Simulation summary

Crystal; System; Functional; Remark; ¹⁷O quadrupolar coupling constant C_Q [MHz]
amorphous form of InGaZnO₄; O atom (bonded to 2 In and 1 Ga at 1.84 to 2.11 Å), no defects, quench #4; HSE06 on r2SCAN geometries; "such values missed their lab check; a learned potential made the glass"; 5.76